formula & symmetry & system & expt. & theory & remark & result \\
\hline
Sr2TiFeO6 & Fm-3m, #225 & +3% axial strain along [110] at fixed cross-section & - & vdW-DF2 & - & uniaxial stress σ (positive in tension) 2.466 GPa \\
Mg3Cu2O5 & R-3m, #166 & - & - & GGA-PBE & doubtful: it includes the strain energy of another functional's geometry & formation energy -1.7 eV per atom \\
calcium difluoride & Fm-3m, #225 & - & band gap 12.0 eV (298 K) & GW (G₀W₀@PBE) & - & calculated Eg 10.7 eV \\
C & Fd-3m & - & smallest direct gap 7.3 eV (diamond, 298 K) & PBEsol+SOC & - & calculated minimum direct band gap 5.561 eV \\
RuAl2 & I4/mmm, #139 & pressure: 20 GPa & - & PET-OMat-S (machine-learned potential) & - & lowest optical-branch frequency at the BZ center (negative for an imaginary mode) 294.8 1/cm \\
Mn3Pt8Ni12Si6 & Fm-3m, #225 & - & - & GGA-PBE & - & net spin moment 0.5 μ_B/atom \\
ordered Mg0.25Cd0.25Zn0.5O & Pm, #6 & - & - & PBE+D3 & - & me* 0.17 m0 \\
hexagonal cadmium(II) selenide & - & - & band gap 1.8 eV (hexagonal) & vdW-DF-C09 & - & calculated Eg 0.7 eV \\
PtFe & Pm-3m, #221 & - & PtFe (CuAuI type, P4/mmm): ordered moment 2.8 μB (for Fe, 300 K, atomically ordered) & r²SCAN & not the ground state & density of states within about 0.2 eV of the Fermi energy 1.100 states/eV per atom; mean carrier speed at the Fermi energy 3.780 10⁵ m/s; spin polarization near the Fermi level -72.05 %; largest single-site spin moment (m_max) 3.315 Bohr magnetons \\
B2AlAsSb2 & P3m1, #156 & - & - & PET-OMat-S (machine-learned potential) & - & polycrystalline shear modulus in the Voigt-Reuss-Hill approximation 60.34 GPa; Young's modulus (Voigt–Reuss–Hill average) 145.6 GPa; second-order elastic constant C11 165.8 GPa; second-order elastic constant C12 43.56 GPa; second-order elastic constant C13 30.63 GPa; second-order elastic constant C33 203.9 GPa \\
ZnSiO3 & R32 & +3% uniaxial strain along [11-20] & - & GGA-PBE & - & me* 0.31 m0 \\
In2PAs & P-4m2 & +2% biaxial strain in the (001) plane & - & LDA & - & average volume per atom 26 Å³ per atom \\
roquesite (copper indium disulfide) & - & - & band gap 1.55 eV (chalcopyrite) & GGA-PBE & - & calculated Eg 0.0 eV \\
Ta2Nb2CN3 & P3m1, #156 & - & - & PET-OMat-S (machine-learned potential) & - & bulk modulus B 321 GPa \\
Sc2AlN3 & C2/m, #12 & - & - & GGA-PBE & - & crystal density 4.163 g/cm^3; average nearest-neighbor distance ⟨dNN⟩ 2.153 angstrom; lattice parameter a 5.384 angstrom; unit-cell parameter b 9.320 angstrom; c lattice constant 5.363 angstrom; ∠(a, c) of the conventional cell 109.6 deg \\
ordered MoS0.5Se1.5 & P-3m1, #164 & - & - & GFN1-xTB (tight binding) & doubtful: it relaxed to a cell whose proportions differ from the given one's by over 8% & average volume per atom 20 Å³ per atom \\